DFT results

LiYTi<sub>2</sub>O<sub>6</sub> (space group Pmc2<sub>1</sub>, orthorhombic)
functional: r²SCAN with the gap of HSE06, with independent particles
largest principal static electronic refractive index n(0): 2.19
effective single-oscillator energy: 8.1 eV

rhombohedral perovskite BiAlO<sub>3</sub>, gap: HSE06
functional: r²SCAN with the gap of HSE06, with independent particles
largest principal static electronic refractive index n(0): 2.30
effective single-oscillator energy: 7.6 eV